Relaxed structures from a DFT study of the reaction C=C + HBr → C(Br)-CH of one molecule with one C=C bond in hydrogenated amorphous carbon (a-C:H) with 36% H (modelled as C96H54)

They can include metastable forms, forms that only their symmetry keeps from distorting, and reference structures, such as a clean host or a free molecule. Many lattices were held, and may come from another functional. Learned potentials proposed many of the starting structures, and made any amorphous part.

A cell of the film with the gas or its products, at a minimum along the reaction's path (1 Br, 96 C and 55 H atoms), relaxed in r2SCAN+rVV10:
152
Lattice="10.3163 0.1272 0.0438 0.1271 10.4999 -0.0639 0.0438 -0.0637 10.2282" pbc="T T T"
C 4.476 6.649 0.037
C 3.799 0.363 0.095
C 6.382 8.561 0.097
C 8.242 10.086 0.141
C 9.709 10.426 0.243
C 5.04 4.15 0.257
H 9.648 1.002 0.456
H 6.415 1.678 0.549
H 3.903 7.452 0.505
C 0.99 8.432 0.752
H 8.836 2.974 0.916
C 2.291 9.233 0.861
C 4.759 0.412 1.038
H 3.831 2.613 0.966
C 4.491 5.466 0.985
C 8.831 6.801 1.052
C 7.808 5.627 1.221
C 5.629 1.651 1.303
C 4.816 2.972 1.278
C 2.993 5.263 1.317
C 10.192 6.355 1.421
C 6.559 6.485 1.442
C 0.985 7.004 1.406
H 0.281 1.778 1.522
C 10.237 9.616 1.466
H 7.257 3.07 1.65
C 6.505 9.05 1.569
C 7.797 9.986 1.601
H 0.293 4.128 1.707
C 5.164 9.717 1.818
C 8.32 3.137 1.868
C 5.358 5.883 2.088
C 2.192 6.429 2.094
C 10.046 5.081 2.211
C 8.452 7.706 2.205
C 8.932 9.111 2.168
C 2.745 9.587 2.213
H 2.339 3.324 2.324
C 8.491 4.631 2.303
H 2.893 7.238 2.284
C 6.94 7.734 2.267
C 10.253 1.538 2.538
C 3.056 4.146 2.455
H 4.861 6.777 2.45
C 4.138 9.191 2.502
C 7.597 0.73 2.636
C 6.263 1.399 2.634
C 0.478 10.427 2.613
C 4.468 3.581 2.656
C 8.714 1.918 2.789
H 8.83 7.236 3.114
C 1.884 10.157 3.058
H 0.513 1.989 3.216
C 5.277 4.871 3.241
H 4.318 8.356 3.174
H 8.997 9.344 3.226
H 6.58 7.657 3.304
C 0.35 5.266 3.536
C 1.763 5.861 3.496
H 7.684 0.225 3.601
H 10.244 10.268 3.562
C 5.597 1.673 3.774
C 4.436 2.561 3.768
C 7.995 4.746 3.792
C 2.838 4.851 3.814
H 4.053 6.585 3.858
H 10.046 6.201 3.979
C 4.196 5.544 4.15
H 8.184 5.773 4.083
H 6.416 3.42 4.241
C 6.474 4.496 4.2
H 1.781 6.692 4.206
C 8.665 2.293 4.317
C 0.123 4.072 4.383
C 2.297 10.336 4.502
H 3.216 0.153 4.574
C 8.97 3.815 4.617
H 9.497 1.721 4.757
C 3.558 2.69 4.782
C 1.121 3.386 4.946
C 2.553 3.808 4.886
H 6.331 0.153 5.04
H 1.579 0.628 5.042
C 6.215 1.236 5.079
H 4.181 8.457 5.207
H 8.889 8.778 5.21
C 7.497 1.995 5.299
C 2.165 9.069 5.297
H 9.122 6.616 5.404
H 0.904 2.496 5.535
C 4.754 5.574 5.542
H 7.284 9.456 5.526
H 3.596 2.01 5.632
C 5.964 4.973 5.626
C 3.186 8.235 5.598
H 1.17 8.826 5.678
H 5.559 1.45 5.929
H 2.763 4.287 5.864
C 8.263 6.464 6.047
C 8.097 8.875 5.961
C 8.701 3.878 6.127
C 7.659 2.795 6.353
C 7.6 7.544 6.427
H 1.034 5.537 6.466
H 9.623 3.61 6.648
C 3.101 7.152 6.564
C 4.012 6.124 6.675
C 8.149 5.183 6.774
C 6.627 4.781 7.004
H 8.494 0.081 7.325
C 0.925 6.274 7.259
H 5.714 8.058 7.342
C 8.559 9.487 7.279
C 6.812 3.323 7.394
C 1.929 7.212 7.475
H 9.546 9.089 7.528
C 6.723 7.757 7.658
H 1.357 3.254 7.836
H 4.024 4.338 7.821
C 4.284 5.402 7.982
H 2.593 10.045 7.972
C 8.916 5.519 8.07
C 10.086 6.469 8.068
C 5.879 5.349 8.267
H 3.83 8.867 8.299
C 7.469 9.002 8.255
H 6.742 9.824 8.31
Br 0.944 2.055 8.5
H 9.317 4.573 8.458
C 1.832 8.134 8.537
C 6.652 3.089 8.7
C 6.599 6.603 8.726
C 2.85 9.221 8.658
H 6.967 2.151 9.148
C 7.975 6.109 9.125
C 10.014 7.363 9.137
C 3.615 5.846 9.274
C 6.289 4.318 9.513
C 0.805 8.002 9.485
H 3.741 1.14 9.629
H 1.945 4.487 9.573
H 10.312 10.148 9.558
H 4.341 3.818 9.742
C 7.829 8.688 9.703
C 8.697 7.309 9.848
H 5.749 9.16 9.786
H 7.624 0.305 9.88
H 8.426 4.175 9.934
C 2.684 5.152 10.009
C 7.665 4.938 10.074
C 3.013 9.712 10.05
C 5.999 7.042 10.16

A cell of the film with the gas or its products, at a minimum along the reaction's path (1 Br, 96 C and 55 H atoms), relaxed in r2SCAN+rVV10:
152
Lattice="10.3163 0.1272 0.0438 0.1271 10.4999 -0.0639 0.0438 -0.0637 10.2282" pbc="T T T"
C 3.76 0.36 0.096
C 6.378 8.569 0.062
C 8.247 10.079 0.12
C 5.002 4.13 0.194
C 9.713 10.416 0.234
H 9.666 0.991 0.424
H 6.39 1.668 0.509
H 3.849 7.439 0.508
C 0.972 8.427 0.775
H 3.801 2.601 0.935
H 8.875 2.974 0.902
C 4.442 5.43 0.921
C 2.278 9.218 0.881
C 4.735 0.408 1.021
C 8.813 6.796 1.044
C 4.788 2.963 1.239
C 7.789 5.621 1.202
C 5.611 1.647 1.268
C 2.961 5.237 1.298
C 10.169 6.359 1.436
C 6.53 6.484 1.402
C 0.961 7.009 1.434
H 0.293 1.74 1.505
C 6.489 9.05 1.538
C 10.222 9.606 1.468
H 7.274 3.047 1.595
C 7.785 9.982 1.576
H 0.276 4.13 1.67
C 8.33 3.126 1.84
C 5.15 9.714 1.797
C 5.323 5.874 2.023
C 2.177 6.417 2.087
C 10.033 5.073 2.196
C 6.907 7.731 2.235
C 8.422 7.7 2.193
C 8.908 9.104 2.158
C 2.735 9.57 2.232
H 2.324 3.315 2.31
C 8.481 4.619 2.288
H 2.886 7.22 2.276
C 3.043 4.135 2.44
H 4.806 6.758 2.382
C 10.255 1.52 2.525
C 4.136 9.185 2.5
C 7.588 0.729 2.604
C 6.254 1.401 2.598
C 4.454 3.573 2.624
C 0.463 10.407 2.623
C 8.715 1.906 2.767
H 8.788 7.228 3.106
C 1.865 10.123 3.083
H 0.509 1.976 3.205
C 5.264 4.865 3.2
H 4.335 8.358 3.177
H 8.963 9.34 3.216
H 6.533 7.65 3.267
C 0.343 5.244 3.521
C 1.756 5.843 3.486
H 7.664 0.225 3.571
H 10.216 10.259 3.567
C 5.588 1.664 3.741
C 4.427 2.548 3.737
C 7.995 4.732 3.775
C 2.833 4.838 3.8
H 4.053 6.579 3.848
H 10.042 6.181 3.966
C 4.194 5.534 4.13
H 8.187 5.758 4.07
H 6.41 3.411 4.199
C 6.475 4.488 4.163
H 1.77 6.673 4.196
C 8.661 2.276 4.295
C 0.123 4.05 4.367
C 2.269 10.295 4.534
H 3.188 0.114 4.612
C 8.971 3.794 4.602
H 9.491 1.705 4.738
C 3.549 2.673 4.754
C 1.118 3.368 4.937
C 2.548 3.792 4.867
H 6.32 0.137 5.006
C 6.205 1.223 5.046
H 1.552 0.582 5.083
H 4.155 8.418 5.213
H 8.939 8.752 5.197
C 7.489 1.978 5.271
C 2.144 9.028 5.335
H 9.161 6.583 5.399
C 4.763 5.549 5.524
H 7.337 9.447 5.495
H 3.58 1.997 5.605
H 0.916 2.515 5.582
C 5.976 4.957 5.595
C 3.168 8.195 5.624
H 1.155 8.795 5.739
H 5.546 1.435 5.893
H 2.754 4.244 5.857
C 8.139 8.856 5.938
C 8.295 6.439 6.035
C 8.714 3.844 6.116
C 7.657 2.772 6.329
C 7.631 7.525 6.399
H 9.63 3.556 6.644
H 1.101 5.419 6.57
C 3.121 7.113 6.596
C 4.038 6.092 6.672
C 8.171 5.157 6.761
C 6.644 4.762 6.977
C 0.971 6.196 7.319
H 5.737 8.051 7.299
C 8.594 9.462 7.261
H 8.681 10.554 7.251
C 6.815 3.303 7.369
C 1.985 7.136 7.546
H 9.572 9.052 7.522
C 6.742 7.745 7.623
H 4.001 4.318 7.843
C 4.328 5.364 7.988
C 8.929 5.491 8.067
C 10.11 6.431 8.079
H 2.362 10.091 8.068
C 5.906 5.33 8.244
H 3.751 9.027 8.202
C 7.489 8.99 8.225
H 6.766 9.816 8.267
Br 1.251 2.24 8.391
H 9.339 4.546 8.453
C 1.861 8.086 8.586
C 6.652 3.072 8.675
C 6.607 6.596 8.696
C 2.778 9.256 8.664
H 6.97 2.139 9.126
C 7.978 6.096 9.109
C 10.019 7.349 9.141
C 3.666 5.865 9.244
C 6.288 4.306 9.482
C 0.806 7.969 9.515
H 3.649 1.134 9.634
H 2.391 4.119 9.562
H 10.331 10.155 9.556
H 4.324 3.766 9.665
C 7.832 8.683 9.678
H 5.756 9.179 9.748
C 8.692 7.301 9.834
H 7.638 0.299 9.852
H 8.415 4.161 9.927
H 1.571 5.609 9.854
C 2.539 5.119 10.002
C 7.656 4.925 10.059
C 5.987 7.054 10.115
C 2.986 9.702 10.065
C 4.49 6.63 10.199

A cell of the film with the gas or its products, at a minimum along the reaction's path (1 Br, 96 C and 55 H atoms), relaxed in r2SCAN+rVV10:
152
Lattice="10.3163 0.1272 0.0438 0.1271 10.4999 -0.0639 0.0438 -0.0637 10.2282" pbc="T T T"
C 4.433 6.576 -0.014
C 3.775 0.333 0.102
C 6.343 8.52 0.076
C 8.203 10.052 0.132
C 9.67 10.397 0.224
C 5.042 4.057 0.266
H 9.615 0.973 0.428
H 3.834 7.388 0.403
H 6.398 1.631 0.567
C 0.959 8.411 0.742
H 8.788 2.934 0.896
C 2.263 9.201 0.854
C 4.734 0.368 1.046
H 3.824 2.558 1.004
C 4.437 5.412 0.96
C 8.797 6.769 1.035
C 7.782 5.588 1.196
C 5.614 1.595 1.323
C 4.812 2.912 1.316
C 2.952 5.193 1.304
C 10.155 6.338 1.424
C 6.523 6.439 1.405
C 0.944 6.992 1.417
C 10.202 9.588 1.447
H 0.247 1.751 1.492
C 6.468 9.004 1.554
C 7.763 9.944 1.595
H 7.221 3.042 1.655
H 0.269 4.109 1.664
C 5.131 9.668 1.814
C 8.287 3.101 1.855
C 5.32 5.836 2.048
C 2.16 6.391 2.076
C 10.024 5.05 2.19
H 2.882 7.185 2.243
C 6.9 7.686 2.243
C 8.412 7.665 2.19
C 8.9 9.07 2.154
C 2.714 9.549 2.208
H 2.321 3.276 2.338
C 8.47 4.596 2.284
H 4.827 6.736 2.399
C 10.225 1.513 2.51
C 3.036 4.101 2.459
C 4.104 9.144 2.496
C 7.576 0.685 2.638
C 0.444 10.403 2.587
C 6.241 1.346 2.651
C 4.455 3.546 2.669
C 8.69 1.884 2.773
C 1.849 10.138 3.035
H 8.787 7.193 3.099
H 0.488 1.966 3.185
C 5.26 4.842 3.213
H 4.28 8.303 3.161
H 8.976 9.298 3.212
H 6.535 7.6 3.277
C 0.336 5.222 3.514
C 1.745 5.829 3.479
H 10.211 10.248 3.538
H 7.683 0.182 3.603
C 5.579 1.635 3.791
C 4.426 2.536 3.793
C 7.985 4.714 3.773
C 2.826 4.829 3.806
H 4.027 6.567 3.795
H 10.031 6.152 3.965
C 4.186 5.535 4.107
H 8.179 5.739 4.067
H 6.402 3.395 4.221
C 6.462 4.472 4.172
H 1.755 6.666 4.184
C 8.654 2.256 4.3
C 0.12 4.033 4.368
H 3.167 0.178 4.548
C 2.25 10.358 4.474
C 8.966 3.777 4.599
H 9.49 1.683 4.732
C 3.553 2.684 4.81
C 2.548 3.806 4.899
H 1.525 0.661 4.985
C 1.118 3.376 4.964
H 6.317 0.12 5.063
C 6.206 1.204 5.092
H 4.127 8.505 5.165
H 8.929 8.754 5.22
C 7.492 1.962 5.288
C 2.115 9.106 5.288
H 9.139 6.593 5.385
C 4.765 5.608 5.477
H 7.314 9.427 5.487
H 0.908 2.517 5.602
C 5.959 4.97 5.583
C 3.141 8.274 5.572
H 3.584 2.012 5.666
H 1.124 8.865 5.681
H 5.561 1.429 5.947
H 2.748 4.295 5.871
C 8.117 8.852 5.949
C 8.276 6.439 6.023
C 8.706 3.844 6.11
C 7.657 2.769 6.334
C 7.615 7.52 6.406
H 1.035 5.511 6.472
C 3.081 7.179 6.521
H 9.628 3.579 6.636
C 4.013 6.169 6.588
C 8.154 5.155 6.747
C 6.631 4.764 6.961
C 0.916 6.266 7.245
H 8.465 0.068 7.317
H 5.714 8.024 7.296
C 8.545 9.473 7.274
C 6.805 3.304 7.362
C 1.917 7.21 7.455
H 9.532 9.089 7.541
H 4.06 4.341 7.601
C 6.72 7.731 7.627
C 4.29 5.401 7.836
C 8.91 5.495 8.049
C 10.072 6.457 8.049
H 2.463 10.086 8.007
C 5.871 5.335 8.194
H 3.765 8.949 8.228
C 7.447 8.977 8.238
H 6.713 9.793 8.291
H 9.328 4.556 8.438
C 1.807 8.127 8.524
C 2.789 9.245 8.646
C 6.641 3.062 8.665
C 6.585 6.573 8.691
H 6.95 2.118 9.108
C 7.958 6.078 9.099
C 9.989 7.345 9.122
C 3.664 5.697 9.178
Br 1.84 3.361 9.278
H 4.12 4.77 9.415
C 6.277 4.276 9.488
C 0.779 7.984 9.472
H 10.271 10.121 9.537
H 3.72 1.117 9.643
C 7.795 8.655 9.687
H 4.39 3.555 9.764
C 8.67 7.28 9.832
H 5.709 9.12 9.766
H 7.576 0.269 9.878
H 8.409 4.142 9.904
H 1.502 5.685 9.923
C 7.645 4.902 10.045
C 2.441 5.157 9.996
C 2.982 9.692 10.049
C 5.965 6.994 10.128

A cell of the film after the reaction (1 Br, 96 C and 55 H atoms), relaxed in r2SCAN+rVV10:
152
Lattice="10.3163 0.1272 0.0438 0.1271 10.4999 -0.0639 0.0438 -0.0637 10.2282" pbc="T T T"
C 4.461 6.596 0.043
C 3.777 0.328 0.053
C 6.359 8.515 0.078
C 8.213 10.05 0.117
C 4.995 4.116 0.221
C 9.677 10.408 0.219
H 9.605 0.983 0.439
H 6.391 1.646 0.527
H 3.907 7.398 0.534
C 0.958 8.409 0.713
C 2.265 9.196 0.809
H 3.795 2.576 0.947
H 8.822 2.942 0.906
C 4.734 0.372 1.003
C 4.463 5.41 0.957
C 8.8 6.767 1.044
C 7.784 5.586 1.214
C 5.601 1.615 1.276
C 4.782 2.935 1.252
C 2.979 5.183 1.318
C 10.16 6.334 1.424
C 6.532 6.442 1.431
C 0.953 6.984 1.398
C 10.21 9.59 1.436
H 0.262 1.749 1.505
C 6.481 9.012 1.547
H 7.239 3.034 1.635
C 7.77 9.95 1.578
H 0.269 4.107 1.68
C 5.139 9.678 1.783
C 8.302 3.1 1.857
C 5.331 5.829 2.067
C 2.164 6.384 2.077
C 8.906 9.079 2.145
C 10.023 5.05 2.202
C 8.421 7.674 2.195
C 2.725 9.536 2.162
H 2.319 3.284 2.321
C 8.47 4.593 2.297
H 2.882 7.18 2.258
C 6.908 7.698 2.254
H 4.827 6.72 2.425
C 10.234 1.502 2.518
C 3.041 4.101 2.457
C 4.114 9.142 2.456
C 7.571 0.693 2.612
C 6.235 1.361 2.608
C 4.449 3.537 2.643
C 0.462 10.391 2.582
C 8.694 1.878 2.773
C 1.873 10.119 3.007
H 8.8 7.207 3.107
H 4.295 8.308 3.129
H 0.491 1.949 3.202
C 5.259 4.828 3.229
H 8.977 9.32 3.2
H 6.544 7.625 3.289
C 0.332 5.219 3.525
C 1.743 5.819 3.482
H 10.241 10.224 3.537
H 7.654 0.186 3.576
C 5.575 1.629 3.754
C 4.418 2.518 3.755
C 7.979 4.703 3.787
C 2.822 4.813 3.809
H 4.04 6.546 3.845
H 10.03 6.151 3.979
C 4.18 5.506 4.141
H 8.169 5.729 4.08
H 6.396 3.379 4.236
C 6.456 4.456 4.191
H 1.759 6.655 4.186
C 8.647 2.246 4.302
C 0.111 4.024 4.375
C 2.312 10.301 4.443
H 3.231 0.118 4.501
C 8.958 3.766 4.61
H 9.479 1.67 4.738
C 3.544 2.654 4.775
C 2.539 3.774 4.886
H 6.318 0.108 5.015
H 1.601 0.594 4.991
C 1.109 3.352 4.954
C 6.197 1.191 5.057
H 4.203 8.414 5.188
H 8.853 8.726 5.184
C 2.183 9.031 5.229
C 7.478 1.949 5.281
H 9.11 6.568 5.395
C 4.735 5.539 5.535
H 7.242 9.389 5.502
H 3.586 1.978 5.626
H 0.897 2.484 5.579
C 5.947 4.935 5.617
C 3.198 8.197 5.556
H 1.18 8.779 5.581
H 5.541 1.4 5.907
H 2.748 4.243 5.867
C 8.063 8.82 5.937
C 8.251 6.411 6.037
C 8.694 3.821 6.122
C 7.642 2.744 6.34
C 7.579 7.488 6.412
H 1.015 5.494 6.471
C 3.072 7.124 6.532
H 9.617 3.553 6.647
C 3.989 6.081 6.673
C 8.14 5.129 6.766
C 6.621 4.735 6.99
C 0.876 6.273 7.215
C 8.525 9.443 7.25
H 8.575 10.538 7.225
H 5.692 7.997 7.328
C 6.795 3.274 7.379
C 1.844 7.25 7.383
H 9.517 9.058 7.495
C 6.703 7.704 7.644
H 4.032 4.297 7.843
C 4.321 5.352 7.987
C 10.046 6.447 8.043
H 2.375 10.182 7.997
C 8.899 5.474 8.064
H 3.673 9.027 8.108
C 5.879 5.302 8.248
C 7.443 8.955 8.234
H 6.712 9.773 8.289
C 1.719 8.204 8.442
H 9.326 4.54 8.455
C 2.718 9.307 8.58
C 6.627 3.042 8.684
C 6.586 6.555 8.716
H 2.998 6.752 8.817
H 6.928 2.099 9.131
C 7.956 6.061 9.118
C 9.973 7.331 9.113
C 3.591 5.948 9.187
Br 1.908 3.352 9.28
C 0.749 8.005 9.436
C 6.266 4.275 9.493
H 10.285 10.154 9.532
H 3.726 1.112 9.597
H 4.3 3.792 9.697
C 7.804 8.647 9.683
C 8.669 7.267 9.838
H 5.719 9.105 9.763
H 7.587 0.262 9.855
H 8.402 4.13 9.927
C 2.517 5.105 10.048
H 1.566 5.617 9.973
C 2.97 9.697 9.998
C 7.641 4.891 10.066
C 5.983 6.993 10.154

A cell of the film after the reaction (1 Br, 96 C and 55 H atoms), relaxed in r2SCAN+rVV10:
152
Lattice="10.3163 0.1272 0.0438 0.1271 10.4999 -0.0639 0.0438 -0.0637 10.2282" pbc="T T T"
C 3.818 0.296 0.084
C 4.477 6.63 0.059
C 6.39 8.516 0.109
C 8.241 10.043 0.136
C 9.708 10.397 0.209
C 5.066 4.108 0.265
H 9.65 0.973 0.423
H 3.912 7.428 0.542
H 6.437 1.608 0.558
C 0.991 8.384 0.701
C 2.301 9.166 0.827
H 8.776 2.94 0.928
C 4.772 0.347 1.036
H 3.86 2.553 0.952
C 4.515 5.431 0.996
C 8.836 6.685 1.01
C 7.786 5.552 1.199
C 5.645 1.583 1.306
C 4.841 2.913 1.277
C 3.021 5.168 1.295
C 10.187 6.081 1.269
C 6.566 6.432 1.437
C 10.25 9.582 1.417
H 0.261 1.766 1.515
C 0.95 7.008 1.537
C 6.531 8.99 1.58
C 7.816 9.928 1.602
H 7.218 3.016 1.706
C 5.178 9.653 1.823
C 8.285 3.084 1.893
H 0.235 4.022 2.07
C 5.373 5.837 2.105
C 2.216 6.324 2.06
C 8.966 9.044 2.129
C 8.511 7.619 2.165
C 2.751 9.516 2.183
H 2.354 3.242 2.291
C 8.438 4.574 2.338
H 2.93 7.121 2.259
C 6.988 7.663 2.257
C 3.067 4.066 2.438
C 9.975 5.034 2.37
C 10.251 1.502 2.527
H 4.892 6.734 2.479
H 0.544 7.398 2.482
C 4.142 9.12 2.486
C 7.611 0.665 2.649
C 6.269 1.327 2.642
C 0.488 10.389 2.573
C 4.474 3.514 2.652
C 8.711 1.869 2.801
C 1.894 10.111 3.016
H 8.887 7.16 3.08
H 0.516 1.942 3.212
C 5.269 4.809 3.243
H 4.315 8.286 3.161
H 9.043 9.255 3.192
H 6.658 7.582 3.304
C 1.777 5.796 3.485
H 10.257 10.219 3.521
H 7.703 0.156 3.614
C 0.311 5.303 3.638
C 5.597 1.613 3.776
C 4.433 2.496 3.764
C 7.944 4.694 3.811
C 2.827 4.769 3.798
H 4.02 6.513 3.831
C 4.173 5.478 4.134
H 8.13 5.726 4.082
C 6.439 4.431 4.217
H 10.092 6.256 4.163
H 1.867 6.648 4.163
C 8.663 2.251 4.329
H 6.385 3.355 4.255
C 0.1 4.066 4.439
H 3.229 0.098 4.53
C 2.307 10.293 4.458
C 8.948 3.78 4.631
H 9.497 1.684 4.769
C 3.543 2.62 4.771
C 1.1 3.341 4.946
C 2.539 3.74 4.879
H 6.325 0.111 5.042
H 1.598 0.596 4.99
C 6.212 1.192 5.084
H 4.166 8.398 5.17
H 8.748 8.783 5.167
C 7.492 1.952 5.305
H 8.98 6.643 5.331
C 2.157 9.031 5.256
H 0.877 2.43 5.502
C 4.718 5.527 5.528
H 3.582 1.938 5.619
C 5.916 4.911 5.624
C 3.169 8.186 5.561
H 1.159 8.802 5.638
H 7.165 9.461 5.572
H 5.553 1.407 5.931
H 2.755 4.221 5.853
C 8.14 6.462 5.987
C 7.991 8.868 5.954
C 8.661 3.862 6.125
C 7.634 2.767 6.35
H 0.95 5.575 6.374
C 7.492 7.536 6.407
C 3.075 7.113 6.534
H 9.581 3.627 6.672
C 8.075 5.181 6.722
C 3.989 6.087 6.659
C 6.587 4.746 6.991
C 0.842 6.317 7.16
C 8.51 9.454 7.262
H 8.575 10.548 7.257
C 6.782 3.291 7.384
C 1.89 7.196 7.426
H 5.65 8.055 7.399
H 9.502 9.048 7.47
C 6.666 7.738 7.673
H 4.013 4.315 7.821
C 4.292 5.379 7.974
C 8.843 5.553 7.983
C 10.001 6.525 7.959
H 2.548 10.023 7.968
H 3.804 8.845 8.231
H 9.268 4.614 8.325
C 5.854 5.321 8.251
C 7.446 8.964 8.264
H 6.729 9.793 8.342
C 1.815 8.097 8.501
C 2.834 9.184 8.628
C 6.618 3.051 8.685
C 6.566 6.574 8.727
H 6.924 2.11 9.134
C 7.944 6.077 9.094
C 9.981 7.353 9.088
C 3.658 5.837 9.255
H 2.565 4.062 9.478
C 6.269 4.282 9.496
C 0.79 7.954 9.452
H 10.297 10.127 9.514
H 3.77 1.077 9.618
C 7.825 8.641 9.707
H 4.37 3.761 9.757
C 8.685 7.251 9.831
H 5.753 9.12 9.81
H 7.605 0.256 9.885
H 8.368 4.11 9.872
Br 0.365 4.492 10.045
C 7.63 4.881 10.034
C 2.869 4.983 9.956
C 3.027 9.65 10.024
C 5.994 7.007 10.169

A cell of the film with the gas or its products, at a minimum along the reaction's path (1 Br, 96 C and 55 H atoms), relaxed in r2SCAN+rVV10:
152
Lattice="10.2548 -0.0977 -0.2893 -0.0942 10.4037 0.2877 -0.2813 0.2827 10.4784" pbc="T T T"
C 7.548 5.359 -0.052
H 2.805 4.67 0.181
C 7.976 1.753 0.374
C 5.613 2.004 0.419
C 8.184 3.071 0.359
H 2.396 9.129 0.403
C 4.896 5.165 0.54
C 6.421 10.175 0.539
H 1.839 6.776 0.593
H 4.351 9.4 0.647
H 10.156 0.456 0.78
C 3.14 1.259 0.782
H 0.875 4.428 0.855
C 4.582 1.037 1.088
H 4.661 6.014 1.174
C 5.059 9.992 1.232
H 7.39 7.709 1.317
H 8.148 9.347 1.315
C 7.756 5.144 1.428
C 0.536 3.655 1.538
C 8.281 0.956 1.642
C 4.905 4.043 1.59
C 2.537 2.067 1.655
C 8.209 3.734 1.698
H 4.981 7.334 1.691
C 7.44 10.081 1.657
C 9.771 0.531 1.808
C 1.173 2.504 1.792
C 5.774 2.792 1.782
H 9.553 8.817 1.796
H 1.405 8.806 2.007
C 9.663 3.773 2.247
C 3.801 3.958 2.345
C 7.096 7.417 2.33
C 4.779 1.769 2.45
H 3.034 4.73 2.389
C 7.435 5.944 2.458
C 5.566 7.709 2.534
C 7.096 2.977 2.592
C 5.369 9.249 2.585
C 9.867 9.457 2.626
H 9.804 4.761 2.693
H 3.072 7.661 2.65
C 0.406 1.676 2.792
C 3.492 2.561 2.783
C 6.784 9.683 2.945
C 7.713 1.617 2.982
C 1.112 9.239 2.968
H 1.678 10.18 2.995
C 10.001 2.685 3.283
C 7.587 8.464 3.416
H 3.449 9.914 3.385
H 1.084 1.154 3.465
C 6.728 0.522 3.624
C 5.138 0.843 3.606
C 2.859 7.754 3.716
C 4.489 9.832 3.685
H 1.322 4.22 3.813
C 7.176 5.315 3.817
C 5.185 6.946 3.781
C 9.033 8.838 3.788
H 9.541 7.868 3.893
C 8.8 2.102 3.977
C 6.95 3.747 3.958
C 1.737 8.418 4.041
C 3.128 2.282 4.233
C 5.849 5.876 4.241
H 7.178 8.049 4.337
H 9.175 1.247 4.526
C 0.869 3.481 4.476
C 4.072 7.497 4.604
C 8.393 5.515 4.709
C 5.673 3.664 4.78
H 8.865 6.487 4.811
C 4.281 1.464 4.859
C 2.002 2.576 4.936
C 8.129 3.156 4.861
C 4.639 8.976 4.955
C 8.998 4.377 5.068
C 5.166 4.896 5.054
C 9.193 9.454 5.23
C 6.837 10.245 5.249
C 5.341 2.408 5.47
C 1.332 8.502 5.477
C 6.006 9.214 5.534
C 0.201 4.296 5.645
C 3.587 0.433 5.729
H 0.701 5.268 5.73
H 0.985 7.473 5.683
H 0.651 1.317 5.771
C 3.717 6.661 5.835
C 4.131 5.38 5.923
C 0.15 9.292 6.05
C 1.591 1.759 6.127
C 8.068 10.183 6.127
C 3.864 9.418 6.173
C 6.331 1.962 6.277
C 7.73 2.477 6.274
C 2.452 0.614 6.406
H 9.62 1.406 6.387
C 8.58 1.162 6.54
C 2.524 8.685 6.498
H 0.354 3.786 6.598
H 3.759 4.755 6.731
H 6.155 1.113 6.922
H 4.543 2.638 6.944
C 6.163 8.674 6.916
H 1.335 2.34 7.016
C 2.888 7.272 6.97
H 6.166 7.573 6.96
H 1.979 6.673 7.117
H 8.735 7.542 7.212
C 7.519 9.306 7.358
C 0.495 9.484 7.447
C 8.081 3.354 7.473
C 4.815 9.294 7.456
C 1.966 9.739 7.492
H 8.511 1.013 7.621
H 9.157 3.473 7.623
H 5.055 10.32 7.75
C 8.598 8.375 7.921
Br 3.66 2.66 8.19
H 4.572 6.714 8.167
H 7.279 10.022 8.152
C 3.659 7.282 8.33
H 6.207 3.713 8.351
C 7.286 3.841 8.432
C -0.293 9.104 8.464
C 4.014 8.725 8.617
C 2.696 9.558 8.839
H 8.228 7.939 8.857
H 6.356 1.578 9.123
H 5.613 5.469 9.11
H 3.006 10.546 9.186
H 3.561 4.699 9.264
H 8.913 4.596 9.529
C 2.943 6.715 9.535
H 4.609 8.764 9.535
C 7.849 4.369 9.73
C 0.282 9.245 9.843
C 1.802 8.928 9.943
H 5.659 6.968 9.987
C 3.349 5.376 10.086
C 5.786 5.885 10.106
H 7.82 6.515 10.061
C 6.44 1.469 10.208
H 4.923 2.978 10.168
C 2.056 7.475 10.189
H 0.111 10.277 10.191
H 6.331 9.687 10.259
H 2.355 1.157 10.38
H -0.249 8.593 10.55
